{"compound": "SnS-type monolayer Si2SSe with Si and S in the upper half and Si and Se in the lower half", "system": "optimized after seeding polar displacements", "method": "r2SCAN+rVV10", "remark": "not checked against measurements; another form is lower than the polar one", "Si–S bond distance, Si coordination number 5 [Å]": 2.32, "shortest silicon–selenium distance for 5-coordinate silicon [Å]": 2.41, "max d(Si-Se) for CN(Si) = 5 [Å]": 3.56, "Si–S bond distance, Si coordination number 3 [Å]": 2.31, "Si–Se bond distance, Si coordination number 3 [Å]": 2.48}